At the PBEsol level, the band of the Si-O stretch of OH bonded to Hf and Si (one mode per cell) at the reacting site after the step O-HfCl3* + MeNH2 → O-HfCl2(NHMe)* + HCl (earlier: HfCl4 binds at O-H and loses Cl as HCl) on low-cristobalite SiO2(101) (single-silanol coverage: 4.9 nm⁻²) (1.6 nm² per periodic cell) (remark: another conformer than in r2SCAN+rVV10; the product may have lower forms) shows an average bond length for the stretching mode of 1.680 Å.